Computed values

compound  space group  case  method  remark  result
Sc₂O₂Se  #164  -  r²SCAN  -  ΘD (elastic) 553.0 K
magnesium rhodium silicide MgRh₂Si  #225  -  GGA-PBEsol  -  room-temperature resistivity 6.6 μΩ·cm
Mo2PtB2  Immm  -  HSE  -  density of states within about 0.2 eV of the Fermi energy 0.338 states/eV per atom
InAl₂P₂Bi  #8  -  LDA  doubtful  mh* (harmonic average over directions) 0.335 m_0
ZnSe  R3m  -1% biaxial strain in the (0001) plane  r²SCAN  -  E(ε) − E(0) 1.940 meV/atom; mean in-plane stress σ∥ (positive = tensile) -1.388 GPa
indium titanium chloride In₂TiCl₆  #12  -  r²SCAN+rVV10  -  mean atomic volume 26.1 Å³/atom
V₂Al₃ intermetallic  #12  -  HSE12  -  computed band gap Eg 0.00 eV
lanthanum palladium zinc oxide La₂PdZnO₆  #148  -  HSE  -  computed band gap Eg 3.15 eV